compound; space group; system; theory; remark; result; measured
GeSiO4; Cmmm; -; GGA-PBEsol; -; calculated direct band gap 3.040 eV; -
trigonal In₂AlAsSb₂; P3m1, No. 156; -1.6% isotropic strain within the (0001) plane; r²SCAN+SOC; doubtful; electronic density of states near the Fermi level (within about 0.2 eV) 0.021 states/eV per atom; -
B1 NbC; -; (001)-plane biaxial strain: +1.6%, cell clamped out of plane; GGA-PBE; -; minimum optical phonon frequency ω_min at the Γ point (imaginary modes negative) 466.4 cm-1; -
PtAgCuAl; Pmmm; -1.6% uniaxial strain along [010]; optB88-vdW; -; mean atomic volume 15 A^3/atom; -
GeS₂-II; -; -; LDA; -; "lattice parameter a 5.350 Å; unit-cell parameter c 9.210 Å; crystallographic density D_x 3.446 g/cm³; average nearest-neighbor distance 2.219 Å"; "a = 5.48, c = 9.14 Å (II); GeS2 (orthorhombic, Fdd2): density 2.94 g/cm³ (single crystal)"
trigonal ordered Mg₀.₅Zn₀.₅S₀.₇₅Se₀.₂₅; P3m1, No. 156; -; r²SCAN; -; formation energy -1.3 eV atom⁻¹; -
tetragonal HfFeCo₃Ni₃; P4mm, No. 99; -; GGA-PBE; -; net magnetic moment μ 1.0 μB per atom; -
tetragonal AgTlSe₂; I4̄2d, No. 122; -; vdW-DF-cx; doubtful: it includes the strain energy of another functional's geometry; formation energy -0.1 eV atom⁻¹; -